DFT results

formula & space group & system & theory & result \\
\hline
MoAl12 & Im-3, no. 204 & point defect V_Al^0, 26 atoms per supercell & PBEsol & mean radial shift ⟨Δr⟩ of the defect's first neighbours (negative if inward) -0.029 angstrom; maximum host-atom displacement Δr_max 0.267 angstrom \\
platinum disulfide & P-3m1, no. 164 & nanosheet, 2 layers thick & LDA & average electron effective mass 0.35 m0 \\